Computed values

Q: What does r2SCAN+rVV10 give for monoclinic C₁₄H₈Br₂S₂ (space group C2/c)?
A: The electron occupation of the 2p subshell per carbon atom is 3.0, the electron occupation of the 1s subshell per hydrogen atom is 0.7, the centre of gravity of the occupied H 1s states with respect to the top of the valence band is -6.29 eV, the electron occupation of the 3p subshell per sulfur atom is 4.0, the centre of gravity of the occupied S 3p states with respect to the top of the valence band is -3.21 eV and the electron occupation of the 4p subshell per bromine atom is 5.1.

Q: What does r2SCAN give for monoclinic PtCu₂Au₃ (space group C2/m)?
A: The CIELAB lightness L* is 82, the a* is 1, the b* coordinate in CIELAB colour space is 6 and the C* value in CIELAB color space is 6.

Q: What does r2SCAN give for rhombohedral Zr₆RhGa (space group R3̄)?
A: The E_f is -0.33 eV atom⁻¹.

Q: What does r2SCAN give for hexagonal Cu₆AuAl (space group P6̄m2)?
A: The Fermi-level DOS projected onto Cu 3d orbitals (per eV per Cu atom) is 0.088, the Fermi-level DOS projected onto Au 5d orbitals (per eV per Au atom) is 0.084 and the Fermi-level DOS projected onto Al 3p orbitals (per eV per Al atom) is 0.44.

Task: estimate the r2SCAN result for rhombohedral Y₂Fe₁₇.
Answer: distance between nearest iron atoms 2.39 Å and closest Y–Fe contact distance 3.00 Å

Q: What does r2SCAN give for orthorhombic HfIrPtCu (space group Pmmm)?
A: The electron occupation of the 5d subshell per hafnium atom is 3.0, the centroid of the occupied Hf 5d PDOS (EF = 0) is -4.21 eV, the electron occupation of the 5d subshell per iridium atom is 8.1, the centroid of the occupied Ir 5d PDOS (EF = 0) is -3.34 eV, the electron occupation of the 5d subshell per platinum atom is 8.9 and the centroid of the occupied Pt 5d PDOS (EF = 0) is -4.37 eV.

Task: estimate the r2SCAN+U result for triclinic Fe(SO₄)₂ (space group P1).
Answer: elastic stiffness constant C45 0.6 GPa, elastic stiffness constant C46 -1.8 GPa and elastic stiffness constant C56 4.8 GPa

Task: estimate the r2SCAN result for hexagonal Hf₃Cu₄Ge₂ (space group P6̄2m).
Answer: unscreened Drude ħω_p 2.42 eV, energy of the lowest plasmon mode 17.01 eV, αs (opaque sample) 49 %, VLT (10 nm film) 21 %, width of the hyperbolic frequency range 0.00 eV and average interband dielectric loss factor ε″ over the 800–2500 nm band 26

Q: What does r2SCAN give for B2 YbIr?
A: The G is 47.2 GPa, the Young's modulus (Y) is 127 GPa, the lateral contraction ratio ν is 0.34, the theoretical density is 16 g cm⁻³, the bulk modulus of elasticity is 135 GPa and the universal anisotropy index (5G_V/GR + KV/KR − 6) is 0.87.

Task: estimate the r2SCAN result for trigonal CdGeTeO₆ (space group P3̄1c).
Answer: atomic volume 12.0 Å³/atom

Q: What does r2SCAN give for orthorhombic LiScPu₂O₈ (space group Cmmm)?
A: The E_f is -2.83 eV atom⁻¹.

Task: estimate the r2SCAN result for tetragonal Sc₄Ag₃ (space group I4/mmm).
Answer: atomic volume 20.8 Å³/atom

Q: What does r2SCAN give for α-zinc pyrovanadate?
A: The conduction-band effective mass is 3.00 m₀.

Q: What does r2SCAN give for cubic MgCuAg₂ (space group Fm3̄m)?
A: The CIELAB lightness L* is 96, the a* is -7, the b* coordinate in CIELAB colour space is 30 and the C* value in CIELAB color space is 31.

Task: estimate the r2SCAN result for trigonal Ni₃Cu₂Al (space group P3̄m1).
Answer: Bader volume averaged over Ni sites 12.7 Å^3, Bader volume averaged over Cu sites 11.6 Å^3 and Bader volume averaged over Al sites 5.4 Å^3

Q: What does r2SCAN+rVV10 give for monoclinic K₂Ag₃Br₈ (space group C2/m)?
A: The DOS(EF) is 0.48 per eV per atom.

Q: What does r2SCAN give for trigonal Sr₃Ta₂MoO₉ (space group P3̄m1)?
A: The ⟨μ_spin(Mo)⟩ including induced moments is 1.99 μ_B.

Q: What does r2SCAN give for rhombohedral Ti₂Ni₃In₂ (space group R3̄m)?
A: The closest Ti–Ni contact distance is 2.40 Å and the closest Ni–In contact distance is 2.69 Å.

Q: What does r2SCAN give for Y3ZrIr4 (space group P4/mmm)?
A: The G is 49.5 GPa, the Young's modulus (Y) is 134 GPa, the lateral contraction ratio ν is 0.35, the theoretical density is 12 g cm⁻³, the bulk modulus of elasticity is 150 GPa and the universal anisotropy index (5G_V/GR + KV/KR − 6) is 0.17.

Q: What does r2SCAN+rVV10 give for Sn2PO4 (space group C2)?
A: The CIELAB lightness L* is 67, the a* is 0.00, the b* coordinate in CIELAB colour space is 4 and the C* value in CIELAB color space is 4.

Task: estimate the r2SCAN+U result for monoclinic SrLa₂Co₃O₉ (space group C2/c).
Answer: resistivity × MFP, worst axis 483 ×10⁻¹⁶ Ω m² and spin polarization P of the electric current 100 %

Q: What does HSE06 give for triclinic FeCr₂Ti₃(PO₄)₆ (space group P1)?
A: The theoretical energy band gap is 1.03 eV.

Task: estimate the r2SCAN+rVV10 result for C13H11CuNO4 (space group Cc).
Answer: Bader volume averaged over N sites 11.9 Å^3, Bader volume averaged over H sites 5.6 Å^3, Bader volume averaged over Cu sites 10.7 Å^3, Bader volume averaged over C sites 9.7 Å^3 and Bader volume averaged over O sites 14.7 Å^3

Task: estimate the r2SCAN+rVV10 result for orthorhombic Y₄N₂Te₃ (space group Pnna).
Answer: energy spacing of the two uppermost valence bands 0.15 eV